crystal, case, functional, remark, result
the reaction CO* → C* + O* on Rh(111), -, rev-vdW-DF2, this method missed its lab check, "ETS − EIS, with the adsorbed reactant as initial state 2.80 eV; saddle-point energy with respect to the gaseous reactant 0.70 eV"
reaction SiN(C(CH3)(NCH(CH3)2))(CH(CH3)2)* → iPr-amd* + Si* on Cu(111), "iPr-amd: N,N'-diisopropylacetamidinate", RPBE//rev-vdW-DF2, -, "ETS − EIS, with the adsorbed reactant as initial state 1.40 eV"